Simulation summary

Task: estimate the PET-MAD result for a (1 1 0)-oriented tetragonal Au1 Pt1 Zr1 surface [I4mm, tetragonal].
Answer: transition-state energy for H₂ dissociation (MLIP energies and geometries) 0.03 eV, non-dissociative H₂ adsorption energy for structures optimised and evaluated with a machine-learning interatomic potential -0.37 eV and MLIP energy of adjacent coadsorbed H₂ fragments (MLIP-relaxed structures) 0.00 eV

Q: What does PET-MAD give for the (001) surface of ZrTiAs [I4/mmm]?
A: The transition-state energy for H₂ dissociation (MLIP energies and geometries) is 0.05 eV, the non-dissociative H₂ adsorption energy for structures optimised and evaluated with a machine-learning interatomic potential is -0.12 eV and the MLIP energy of adjacent coadsorbed H₂ fragments (MLIP-relaxed structures) is -1.00 eV.

Q: What does PET-MAD give for a (1 1 3)-oriented tetragonal Al5 Ga2 V3 Zn2 surface [P4/mmm, tetragonal]?
A: The transition-state energy for H₂ dissociation (MLIP energies and geometries) is -0.63 eV, the non-dissociative H₂ adsorption energy for structures optimised and evaluated with a machine-learning interatomic potential is -0.84 eV and the MLIP energy of adjacent coadsorbed H₂ fragments (MLIP-relaxed structures) is -1.12 eV.

Task: estimate the PET-MAD result for a (1 1 0)-oriented tetragonal Au1 Pd1 Zr1 surface [I4mm, tetragonal].
Answer: transition-state energy for H₂ dissociation (MLIP energies and geometries) 0.07 eV, non-dissociative H₂ adsorption energy for structures optimised and evaluated with a machine-learning interatomic potential -0.39 eV and MLIP energy of adjacent coadsorbed H₂ fragments (MLIP-relaxed structures) -0.13 eV

Task: estimate the PET-MAD result for a (0 0 1)-oriented orthorhombic Bi3 Ni2 Pd2 Sb1 surface [Pmm2, orthorhombic].
Answer: transition-state energy for H₂ dissociation (MLIP energies and geometries) -0.03 eV and MLIP energy of adjacent coadsorbed H₂ fragments (MLIP-relaxed structures) -0.13 eV

Task: estimate the PET-MAD result for a (1 1 1)-oriented CaF2-type PtGa₂ surface.
Answer: transition-state energy for H₂ dissociation (MLIP energies and geometries) 0.73 eV and MLIP energy of adjacent coadsorbed H₂ fragments (MLIP-relaxed structures) 0.30 eV

Q: What does PET-MAD give for a (1 2 1)-oriented orthorhombic Cu4 Si4 Y3 surface [Immm, orthorhombic]?
A: The transition-state energy for H₂ dissociation (MLIP energies and geometries) is 0.22 eV, the non-dissociative H₂ adsorption energy for structures optimised and evaluated with a machine-learning interatomic potential is -0.14 eV and the MLIP energy of adjacent coadsorbed H₂ fragments (MLIP-relaxed structures) is -0.34 eV.